When the elementary step C2H2* + O* → CHC* + OH* on Mo(321) is calculated with harmonic transition-state theory on optB88-vdW//rev-vdW-DF2 (remark: the same calculation in rev-vdW-DF2 missed its lab check on barriers), the log10(kf/s⁻¹) at 200 °C, per site at unit coverages is -1.7, the log10(kf/s⁻¹) at 300 °C, per site at unit coverages is 0.8, the log10(kf/s⁻¹) at 400 °C, per site at unit coverages is 2.7 and the lg(k_rev/s⁻¹) at 300 °C, site-normalised, unit coverages is 4.6.

When the reaction Ru(Me-amd)2(CO)2* → Ru(Me-amd)(CO)2* + Me-amd* on Ru(0001) precovered with 10.1 H per nm² (1.59 nm² cell, Me-amd: N,N'-dimethylacetamidinate) is calculated with harmonic transition-state theory on RPBE//rev-vdW-DF2 (remark: the search may have missed a lower arrangement of the layer; DFT didn't follow the whole path; may be too fast, as any rise to the separated fragments isn't counted; the reactant is unbound in this method, so this means little), the log10 of the rate constant of the forward reaction in s⁻¹ at 200 °C is 11.7, the log10 of the rate constant of the forward reaction in s⁻¹ at 300 °C is 12.0 and the log10 of the rate constant of the forward reaction in s⁻¹ at 400 °C is 12.2.